Simulation summary

the reactant complex of the gas-phase abstraction Si(OCH3)4 + O → Si(OCH2)(OCH3)3 + OH, triplet by PBE0-D3(BJ)//ωB97X-D3(BJ) (remark: not checked against measurements) -> H<sub>rel</sub> (298 K, separated reactants as zero) -7.6 kJ/mol
amorphous In-Ga oxide (In:Ga = 1:2), Ga atom (bonded to 4 O at 1.83 to 1.87 Å), defect-free, quenched sample 4 by r²SCAN (remark: such values missed their lab check; a learned potential made the glass; the sign means little, as η is near 1) -> ⁷¹Ga QCC (C_Q) 11.7 MHz, EFG asymmetry parameter η 0.92